Computed values

Formula; Space group; System; Method; Adsorption energy of F by r2SCAN [eV]
Zr2Be3Si; Fmmm; -; r2SCAN; -2.654
Nb5Ga13; Cmmm; (010) surface, slab: large; r2SCAN; -0.922
ZrAgZn; P4/nmm; (103) surface, slab: large; r2SCAN; -2.85
Hf3Si2; P4/mbm; -; r2SCAN; -2.923